Ga2InYO6 (P-3m1, no. 164) was studied in GGA-PBE, where its effective mass of electrons equals 0.30 mₑ.
Mg5HgO6 (P2/m) was studied in GGA-PBE, where its effective mass of electrons equals 0.29 mₑ.
Within GGA-PBEsol, Sr3In3Si2TaO14 (P321, no. 150) is found to have an effective mass of electrons of 0.46 mₑ.
AlSc3O6 (R-3, no. 148) was studied in r²SCAN, where its effective mass of electrons equals 2.50 mₑ.
Within GGA-PBEsol, InNbO2S2 (P21) is found to have an effective mass of electrons of 0.83 mₑ.
HfZr2O6 (P-3m1, no. 164) (2.5 GPa) was studied in GGA-PBE, where its effective mass of electrons equals 0.90 mₑ.
Within r²SCAN, α-PbCsCl3 is found to have an effective mass of electrons of 0.28 mₑ.
Within GGA-PBEsol, ZrRbCsI6 (F-43m, no. 216) (remark: doubtful) is found to have an effective mass of electrons of 0.94 mₑ.